First-principles data

* gas-phase reaction TiCp2Cl2 + HF → TiCpFCl2 + CpH: ωB97M(2)//PBE0-D3(BJ) (remark: not checked against measurements) enthalpy of reaction at 298 K -23.0 kJ/mol
* a-InGaZnO4 cooled at a rate of 3 × 10¹² K/s, O atom (bonded to 2 In and 1 Ga; 2.57 Å from the defect) at an O vacancy holding one H (charge -1; as H on metal; the missing O was bonded to 1 In and 2 Ga; nearest metals Ga at 1.6 Å, In at 1.6 Å, Ga at 2.2 Å, In at 3.1 Å and Ga at 3.6 Å): r2SCAN meta-GGA (remark: such values missed their lab check; a learned potential made the glass; metals trap two of the electrons, and in HSE06 such forms are almost never as stable as charge +1) ¹⁷O C_Q 5.60 MHz, quadrupolar asymmetry parameter ηQ 0.16
* 2H-tungsten disulphide, S-site C next to S-site C, 2H polytype, at the measured lattice, charge -2, atom: S with 3 W at 2.39 to 2.42 Å, 3.2 Å from the defect: r2SCAN meta-GGA QTAIM atomic charge of S in the ground state -0.73 e, shift in the QTAIM atomic charge of S from its value in the defect-free crystal -0.04 e
* gaseous SiI4, from the crystal with space group Pa-3, 8 formula units per primitive cell: rev-vdW-DF2 electric dipole moment 0.00 D, harmonic wavenumber of the lowest-frequency vibrational mode 55 1/cm, average silicon–iodine bond length 2.454 Å